Simulation summary

| compound | symmetry | system | functional | remark | result |
|---|---|---|---|---|---|
| Sc₃IrZn₂ | Cmmm, #65 | (110) surface, terminated by a half-occupied layer of Sc over Zn, Sc and Ir | DFT-r2SCAN | - | work function 3.3 eV |
| Sr₂CoTaO₆ | Fm3̄m, #225 | tantalum antisite on the cobalt site | r2SCAN with HSE06 band edges | further charges may be stable | unpaired electrons (charge +2) 0.00; unpaired electrons (charge +1) 1 |
| Cu2CdGeTe4 | I-42m | Cd on Cu's site, in the growth that favours it most | r2SCAN+rVV10 with HSE06 band edges | - | formation energy with Fermi level in mid gap 0.45 eV |
| NiAsSe | P2₁3, #198 | (210) surface, terminated by Se (out of AsSe) over a half-occupied layer of Ni, As (out of AsSe) and Ni | DFT-r2SCAN | - | tensile surface stress averaged over directions 1.9 N/m |
| Nd3CuSnS7 | P63 | (10-10) surface, ending in half a plane of Cu over S, from the bulk band edges | DFT-HSE06 | 4f levels left out | ionization energy 6.2 eV |
| GaRuO₄ | P2₁/c, #14 | neutral gallium vacancy, under gallium-rich conditions | DFT-r2SCAN | - | unrelaxed formation energy 9.03 eV |
| AgMgGaSe3 | Cm | V on Mg's site, in the growth that favours it most | r2SCAN+rVV10 with HSE06 band edges | - | formation energy with Fermi level at valence band top (charge +1) 0.47 eV; formation energy with Fermi level at valence band top (charge 0) 1.15 eV; formation energy with Fermi level at valence band top (charge -1) 3.21 eV |
| AgBSe₂ | I4̄2d, #122 | (101) surface, terminated by Ag over Se, from the bulk band edges | DFT-HSE06 | - | electron affinity 2.6 eV |
| ZnAs2O4 | P21/c | interstitial H | r2SCAN+rVV10 with HSE06 band edges | further charges may be stable | transition level above valence band (+1/-1) 3.33 eV; transition level below conduction band (+1/-1) 1.51 eV |
| MgSiPAs | I4̄2d, #122 | random solid solution | DFT-r2SCAN | - | volume 22 Å³/atom |
| shcherbinaite (V₂O₅) | - | hydrogen interstitial | r2SCAN+rVV10 with HSE06 band edges | - | zero phonon line (hole capture at charge 0) 2.45 eV; relaxation energy (hole capture at charge 0) 0.31 eV; emission peak if radiative (hole capture at charge 0) 2.15 eV; emission width at 300 K (hole capture at charge 0) 0.40 eV |
| delta-GeS₂ | - | sulfur antisite on the germanium site | DD-RSH-CAM | - | transition level above valence band (+2/+1) 0.95 eV; transition level below conduction band (+2/+1) 3.17 eV; transition level above valence band (+1/0) 1.53 eV; transition level below conduction band (+1/0) 2.58 eV; transition level above valence band (0/-1) 2.38 eV; transition level below conduction band (0/-1) 1.74 eV |
| 3C-SiC | - | boron at the silicon position paired with boron at the carbon position | DFT-HSE06 | - | net spin moment (charge +1) 1 μB; net spin moment (charge 0) 0 μB; net spin moment (charge -1) 1 μB; net spin moment (charge -2) 0 μB |
| Ca₃Ga₂O₆ | I4/mmm, #139 | (001) surface, terminated by O over Ca | DFT-r2SCAN | - | outer atoms move out from slab middle (O) 0.03 Å |
| Cu2CdSiS4 | I-42m | (001) surface, ending in half a plane of Cu over 2 S | DFT-r2SCAN | - | computed gap at face 1.40 eV |
| beta-Li3TaO4 | C2/c | (110) surface, ending in Li2O2 over Li | DFT-r2SCAN | - | filled surface states above valence top 0.33 eV; empty surface states below conduction bottom 0.13 eV; tensile surface stress averaged over directions -0.8 N/m |